Simulation summary

O hopping along Si⁰-Si¹⁺-O at a Si(111)/SiO2 interface, model E (entry 21: Si-Si 2.38 Å, Si-O-Si 127°) at -1.5% strain with charge +1 by HSE06 hybrid DFT => formation energy relative to the equally charged host, with the atom's chemical potential taken in crystalline Si -0.91 eV, ΔE of the hop 5.22 eV, E_mig 5.22 eV
Al hopping along O-Ge(for Si⁴⁺)-O in amorphous SiO2, model A (around 76: Si-O-Si 137° and 158°) with charge +1 by HSE06 (VASP, on relaxed structures, arrangements: 3) => formation energy relative to the equally charged host, with the atom's chemical potential taken in crystalline Si -4.23 eV
Ga migration in the +1 charge state along the O-Si⁴⁺-O path at the Si(110)/SiO2 interface (model E, around site 25, Si-O-Si angles 157° and 138°) by HSE06 hybrid DFT => formation energy relative to the equally charged host, with the atom's chemical potential taken in crystalline Si 2.18 eV
Si hopping along Si⁴⁺-O-Si⁴⁺ in amorphous SiO2, model F (across 30: Si-O-Si 135°) with charge +1 by HSE06 (CP2K, on relaxed structures, mesh: 1) => formation energy relative to the equally charged host, with the atom's chemical potential taken in crystalline Si -1.03 eV